Calculated properties

crystal  space group  system  theory  result
ScAlN2  C2/m  +0.8% biaxial strain in the (010) plane  CHGNet 0.3.0 (machine-learned potential)  energy relative to the unstrained structure 1.486 meV atom⁻¹; mean in-plane stress (negative in compression) 2.889 GPa
Na2ZnHfO4  C2/m  +1.2% shear strain between [010] and [100]  SevenNet-l3i5+D3(BJ) (machine-learned potential)  energy relative to the unstrained structure 0.248 meV atom⁻¹; shear stress τ 0.575 GPa